Simulation summary

formula, space group, functional, ΔE(VB1–VB2) [eV]
Cs2TlBr3, No. 12, r²SCAN+rVV10, 0.00
terbium(III) bromide (TbBr3), No. 194, r²SCAN+rVV10, 0.36
BiScO3, Pnma, r²SCAN, 0.00
Cs3SmSb2O6, No. 164, r²SCAN, 0.69
GaNbF6, No. 148, r²SCAN, 2.60
triclinic bismuth niobate, -, r²SCAN, 0.30
IrSiTe, No. 14, r²SCAN, 0.45
ZrSn(PO4)2, No. 12, r²SCAN, 0.83
C11H12O5S, No. 2, r²SCAN+rVV10, 0.07
AgAsP2Se6, No. 148, r²SCAN+rVV10, 0.04
Na3Cd2PaS6, C2/m, r²SCAN, 0.02
Cs2CuH5, I4mm, r²SCAN, 1.70
AgB2PO6, No. 15, r²SCAN+rVV10, 0.75
gold(III) phosphate (AuPO4), No. 15, r²SCAN, 0.12
tantalum pentoxide (Ta2O5), No. 8, r²SCAN, 0.03
sodium hexachloropalladate(IV) (Na2PdCl6), No. 14, r²SCAN, 0.00
K5InMo4O16, C2/c, r²SCAN, 0.00
SbB3O6, C2, r²SCAN, 0.75
SrSnTa2O7, No. 119, r²SCAN, 1.97
Rb2SiTeSe2, C2/m, r²SCAN+rVV10, 0.19
K2Tc3S6, No. 15, r²SCAN, 0.02
Rb2(SH)I, No. 11, r²SCAN+rVV10, 0.01
Li2Pb(OH)6, No. 14, r²SCAN, 0.00
KCdSbCl6, No. 149, r²SCAN+rVV10, 1.11
Rb3PmSm2S6, No. 12, r²SCAN+rVV10, 0.00
K2TlTaO4, No. 42, r²SCAN, 0.78
PbLa2S4, No. 122, r²SCAN, 0.00
NH4NaLi2(SO4)2, No. 5, r²SCAN, 0.01
PbTa2V2O11, No. 166, r²SCAN, 0.08
Ag3TaF8, No. 15, r²SCAN, 0.00
KRhO2, P63/mmc, r²SCAN, 0.00
Cs3NaAu2As2, Pm, r²SCAN+rVV10, 0.48